Simulation summary

Calculations on the reaction HCl(g) → HCl(surface, split or whole) on 4H-SiC(11-20) + 11.2 HCl/nm² (adsorbed on the bare surface) (1.07 nm² cell) with rev-vdW-DF2//r2SCAN+rVV10 (remark: r2SCAN+rVV10 missed its lab check on metals; a rebuilt layer, which a real surface needn't reach) yield a mean energy of reaction for building up this coverage from zero of -2.33 eV and an average reaction energy from 7.5 per nm² to this coverage of -0.46 eV.

With RPBE//r2SCAN+rVV10, we obtain for the reaction 1/2 H2(g) → H(surface) on H-covered Rh(100) at a coverage of 10.5 H atoms/nm², starting from the clean surface (1.15 nm² cell) (remark: r2SCAN+rVV10 missed its lab check; r2SCAN+rVV10's magnetism here may be an artefact) a mean energy of reaction for building up this coverage from zero of -0.34 eV and an average reaction energy from 7.0 per nm² to this coverage of -0.30 eV.

Calculations on the reaction NH2(surface) + 1/2 F2(g) → F(surface) + 1/2 N2(g) + H2(g) on GaN(10-10), with one NH2 on each top Ga and one H on each top N, after replacing 4.1 NH2 per nm² by F (0.99 nm² cell) with r2SCAN+rVV10 (remark: not checked against measurements) yield a mean energy of reaction for building up this coverage from zero of -2.68 eV.

Calculations on the reaction OH(surface) + HCl(g) → Cl(surface) + H2O(g) on germanium (100)-(2×1) whose dimers each hold one OH and one hydrogen, all OH on the same side of the row, after 0.8 OH per nm² are replaced by chlorine (1.28 nm² cell) with (RPA+rSE)@PBEsol//r2SCAN+rVV10 (remark: r2SCAN+rVV10 missed its lab check on metals) yield a mean energy of reaction for building up this coverage from zero of -0.53 eV.

With r2SCAN+rVV10, we obtain for the reaction F(g) → F(surface) on F-covered W(100) at a coverage of 7.5 F atoms/nm², starting from the clean surface (0.80 nm² cell) (remark: this method missed its lab check; r2SCAN+rVV10's magnetism here may be an artefact) a mean energy of reaction for building up this coverage from zero of -5.66 eV.

With rev-vdW-DF2//r2SCAN+rVV10, we obtain for the reaction H(surface) + 1/2 F2(g) → F(surface) + 1/2 H2(g) on diamond(111), with one H on each top C atom, after replacing 4.6 H per nm² by F (0.88 nm² cell) (remark: r2SCAN+rVV10 missed its lab check on metals) a mean energy of reaction for building up this coverage from zero of -2.06 eV.

Calculations on the reaction I(g) → I(surface) on I-covered Ir(100) at a coverage of 10.2 I atoms/nm², starting from the clean surface (1.18 nm² cell) with rev-vdW-DF2//r2SCAN+rVV10 (remark: r2SCAN+rVV10 missed its lab check; a rebuilt layer, which a real surface needn't reach) yield a mean energy of reaction for building up this coverage from zero of -2.46 eV.

With RPBE//r2SCAN+rVV10, we obtain for the reaction HF(g) → HF(surface, split or whole) on initially bare anatase TiO2(001), after adsorbing 1.6 HF per nm² (1.28 nm² cell) (remark: not checked against measurements; a rebuilt layer, which a real surface needn't reach; the starting surface has a lower form) an average reaction energy from 0.8 per nm² to this coverage of -1.91 eV.

With rev-vdW-DF2//r2SCAN+rVV10, we obtain for the reaction O(g) → O(surface) on O-covered InP(110) at a coverage of 4.1 O atoms/nm², starting from the clean surface (1.47 nm² cell) (remark: r2SCAN+rVV10 missed its lab check on metals; a rebuilt layer, which a real surface needn't reach) a mean energy of reaction for building up this coverage from zero of -6.05 eV.

With HSE06//r2SCAN+rVV10, we obtain for the reaction OH(surface) + HBr(g) → Br(surface) + H2O(g) on hydroxylated MgO(111), with 13.1 bridging OH per nm², after replacing 6.6 OH per nm² by Br (0.92 nm² cell) (remark: not checked against measurements; a rebuilt layer, which a real surface needn't reach) a mean energy of reaction for building up this coverage from zero of 0.25 eV and an average reaction energy from 3.3 per nm² to this coverage of 0.60 eV.

With rev-vdW-DF2//r2SCAN+rVV10, we obtain for the reaction 1/2 Cl2(g) → Cl(surface) on initially bare ZrN(100), after adsorbing 1.2 Cl per nm² (0.84 nm² cell) (remark: not checked against measurements) a mean energy of reaction for building up this coverage from zero of -3.15 eV.

Calculations on the reaction 1/2 H2(g) → H(surface) on H-covered Au(100) at a coverage of 3.0 H atoms/nm², starting from the clean surface (1.34 nm² cell) with RPBE//r2SCAN+rVV10 (remark: r2SCAN+rVV10 missed its lab check) yield a mean energy of reaction for building up this coverage from zero of 0.23 eV and an average reaction energy from 0.7 per nm² to this coverage of 0.22 eV.

Calculations on the reaction 1/2 H2(g) → H(surface) on clean rutile SnO<sub>2</sub>(110) surface with 14.0 H nm⁻² adsorbed (1.29 nm² cell) with r2SCAN+rVV10 (remark: not checked against measurements; a rebuilt layer, which a real surface needn't reach; electrons probably enter the slab's conduction band, so it's sensitive to the cell and method; sensitive to the slab's thickness) yield a mean energy of reaction for building up this coverage from zero of -0.37 eV and an average reaction energy from 9.3 per nm² to this coverage of -0.01 eV.

Calculations on the reaction O(surface) + F2(g) → 2 F(surface) + 1/2 O2(g) on rearranged form of fluorinated α-Al2O3(1-102), with terminal F and bridging F, after replacing 4.9 O per nm² by 2 F each (1.22 nm² cell) with rev-vdW-DF2//r2SCAN+rVV10 (remark: not checked against measurements; a rebuilt layer, which a real surface needn't reach) yield a mean energy of reaction for building up this coverage from zero of -4.50 eV.

With rev-vdW-DF2//r2SCAN+rVV10, we obtain for the reaction Cl(g) → Cl(surface) on initially bare Si(111), with adatoms and rest atoms (2×2), after adsorbing 1.3 Cl per nm² (1.53 nm² cell) (remark: r2SCAN+rVV10 missed its lab check on metals) a mean energy of reaction for building up this coverage from zero of -3.92 eV.

Calculations on the reaction HF(g) → F(surface) + 1/2 H2(g) on F-covered Ag(111) at a coverage of 1.2 F atoms/nm², starting from the clean surface (0.86 nm² cell) with r2SCAN+rVV10 (remark: this method missed its lab check) yield a mean energy of reaction for building up this coverage from zero of -0.11 eV.